[DFT (r2SCAN)] TiIr2Ga (I4/mmm, no. 139), -1% uniaxial strain along [001]: density of states within about 0.2 eV of the Fermi level = 0.236 states/eV per atom, mean Fermi velocity = 7.558 10⁵ m/s, energy relative to the unstrained cell = 1.100 meV/atom, uniaxial stress, positive in tension = -2.553 GPa